Calculated properties

BiMgS2Br, thin film exposing the (100) face, film thickness ~13 Å, plane indexed on the ordered lattice, In replacing the outermost Bi atoms by HSE06 => calculated energy band gap 2.5 eV
Al2Ag5 (space group R-3m) by vdW-DF-C09 => calculated energy band gap 0.0 eV
SnRu6Hf5 (001) surface (space group Immm), 6.8 Å thick by HSE06 => calculated energy band gap 0.0 eV
AgCsCl2, thin film exposing the (001) face, about 11 Å thick, with gold in place of the outermost silver by optB88-vdW => calculated energy band gap 1.6 eV
TiVO4 (space group C2/m), (001) surface, 18.5 Å film by HSE06 => calculated energy band gap 2.1 eV
WMoC (space group P-3m1), (10-10) surface, 7.9 Å film by r2SCAN+SOC => calculated energy band gap 0.0 eV
InAlBa3O6 (space group Cmcm) by PBEsol => calculated energy band gap 1.2 eV
Cs2IBr3F2 (space group I4mm) by mTASK => calculated energy band gap 3.2 eV
Cu4Sc3Si2 (10-10) surface (space group P-62m), 21.9 Å thick by HSE06 => calculated energy band gap 0.0 eV
Al2VO5 (space group Cmcm), (001) surface, 4.8 Å film by N12 => calculated energy band gap 0.0 eV
TbPtSb (space group F-43m) by PBEsol => calculated energy band gap 0.0 eV
ZnPb3STe3 (space group Amm2) by HSE12 => calculated energy band gap 1.3 eV
Zr2In3Tl5Te8 (space group P1) by SCAN0 => calculated energy band gap 1.3 eV
Al2Ag4La, thin film exposing the (100) face, film thickness ~10 Å, plane indexed on the ordered lattice, Li replacing the outermost Ag atoms by HSE06 => calculated energy band gap 0.0 eV
RbLiMoO4 (rubidium lithium molybdate) (space group P6_3) by LDA => calculated energy band gap 4.6 eV
Zn2MgS2Se (010) surface (space group Imm2), 11.8 Å thick by HSE06 => calculated energy band gap 3.3 eV